Calculated properties

Task: estimate the DFT-r2SCAN result for TiV$_{2}$B$_{2}$ (space group P4/mbm).
Answer: plasma frequency 4.57 eV, rms Fermi velocity 3.55 ×10⁵ m/s, resistivity times mean free path 8.72 ×10⁻¹⁶ Ω m², lowest plasma frequency 4.10 eV, highest plasma frequency 5.39 eV and resistivity times mean free path along best axis 6.08 ×10⁻¹⁶ Ω m²

Q: What does DFT-r2SCAN give for HfNbMo$_{4}$ (space group F$\bar{4}$3m)?
A: The plasma frequency is 4.68 eV, the rms Fermi velocity is 5.17 ×10⁵ m/s and the resistivity times mean free path is 12.3 ×10⁻¹⁶ Ω m².

Q: What does DFT-r2SCAN give for La$_{2}$MnFe$_{2}$ (space group C2/m)?
A: The plasma frequency is 2.08 eV, the rms Fermi velocity is 2.17 ×10⁵ m/s, the resistivity times mean free path is 26.7 ×10⁻¹⁶ Ω m², the lowest plasma frequency is 1.63 eV, the highest plasma frequency is 2.42 eV and the resistivity times mean free path along best axis is 20.1 ×10⁻¹⁶ Ω m².

Q: What does DFT-r2SCAN give for HfPo (space group P63/mmc)?
A: The plasma frequency is 2.96 eV, the rms Fermi velocity is 5.61 ×10⁵ m/s, the resistivity times mean free path is 32.9 ×10⁻¹⁶ Ω m², the lowest plasma frequency is 2.85 eV, the highest plasma frequency is 3.17 eV and the resistivity times mean free path along best axis is 32.0 ×10⁻¹⁶ Ω m².

Q: What does DFT-r2SCAN give for BaCaAu (space group Pbca)?
A: The plasma frequency is 1.67 eV, the rms Fermi velocity is 2.20 ×10⁵ m/s, the resistivity times mean free path is 42.5 ×10⁻¹⁶ Ω m², the lowest plasma frequency is 1.42 eV, the highest plasma frequency is 1.80 eV and the resistivity times mean free path along best axis is 38.1 ×10⁻¹⁶ Ω m².

Q: What does DFT-r2SCAN give for CaPt$_{4}$Sn$_{2}$ (space group P4$_{2}$/mnm)?
A: The plasma frequency is 3.80 eV, the rms Fermi velocity is 5.26 ×10⁵ m/s, the resistivity times mean free path is 19.5 ×10⁻¹⁶ Ω m², the lowest plasma frequency is 2.94 eV, the highest plasma frequency is 5.10 eV and the resistivity times mean free path along best axis is 11.5 ×10⁻¹⁶ Ω m².

Q: What does DFT-r2SCAN give for YPd$_{2}$Ga$_{5}$ (space group Immm)?
A: The plasma frequency is 5.18 eV, the rms Fermi velocity is 7.94 ×10⁵ m/s, the resistivity times mean free path is 15.3 ×10⁻¹⁶ Ω m², the lowest plasma frequency is 4.90 eV, the highest plasma frequency is 5.41 eV and the resistivity times mean free path along best axis is 14.1 ×10⁻¹⁶ Ω m².

Task: estimate the DFT-r2SCAN result for Mg$_{2}$Ir$_{5}$AlSi$_{2}$ (space group P4/mbm).
Answer: plasma frequency 3.60 eV, rms Fermi velocity 4.86 ×10⁵ m/s, resistivity times mean free path 20.7 ×10⁻¹⁶ Ω m², lowest plasma frequency 2.61 eV, highest plasma frequency 5.03 eV and resistivity times mean free path along best axis 10.2 ×10⁻¹⁶ Ω m²